Calculated properties

Q: What does GGA-PBEsol give for orthorhombic C2HfW2 (space group Immm)?
A: The E_f is -0.35 eV atom⁻¹.

Q: What does HISS give for hexagonal BrCdHO (space group P6_3mc)?
A: The calculated direct band gap is 3.478 eV.

Task: estimate the r2SCAN meta-GGA result for tetragonal Ga2SiTe (space group I-42d) (uniaxial strain ∥ [001]: -1%) (remark: without LO-TO splitting).
Answer: top zone-centre optical mode 408 cm^-1

Q: What does PET-OMat-S (machine-learned potential) give for rhombohedral Cd6S7Zn (space group R3m)?
A: The lowest q = 0 optical phonon frequency ν_opt (minus sign if imaginary) is 23.48 cm^-1.

Q: What does BEEF-vdW give for tetragonal Ba2Pb2RhRu (space group P-4m2)?
A: The lowest q = 0 optical phonon frequency ν_opt (minus sign if imaginary) is 49.92 cm^-1.

Task: estimate the rev-vdW-DF2 result for Ir2ZnGa (space group P4/mmm).
Answer: V/N 13.8 Å³/atom

Task: estimate the r2SCAN meta-GGA result for MgLu2GeO6 (space group R3) (+2.4% biaxial strain in the (0001) plane, other dimensions held).
Answer: lowest q = 0 optical phonon frequency ν_opt (minus sign if imaginary) 118.6 cm^-1, mean clamped-ion dielectric constant 3.874, orientationally averaged refractive index in the long-wavelength limit 1.968 and birefringence (n_e − n_o) -0.051

Task: estimate the r2SCAN meta-GGA result for orthorhombic MgO4W (space group Cmcm) (remark: doubtful).
Answer: E_f -2.60 eV atom⁻¹
As measured, MgO4W (P2/c) has a formation enthalpy of -366.3 kcal/mol, or -2.647 eV/atom (298 K).

Q: What does r²SCAN+D4 give for monoclinic CuC4N2H4Cl2 (space group C2/m) (P = 6 GPa)?
A: The largest atomic spin magnetic moment is 0.602 μB.

Q: What does SCAN give for tetragonal Ni2Si2Zn (space group I4/mmm) (remark: doubtful: it includes the strain energy of another functional's geometry)?
A: The E_f is -0.11 eV atom⁻¹.

Q: What does r²SCAN+D4 give for chalcopyrite-type CuN2P (uniaxial strain ∥ [001]: -2.4%)?
A: The calculated E_gap is 2.06 eV.

Q: What does HSE06 hybrid DFT give for tetragonal CoMnSi4 (space group P4/mmm) (in the MnOsSi4 lattice)?
A: The electronic density of states near the Fermi level (within about 0.2 eV) is 0.351 states/eV per atom.